Calculated properties

[PBEsol0] Eu₂Li₂Te₂HF in P-4m2, 1/1 SL: net magnetic moment μ = 1.8 μB/atom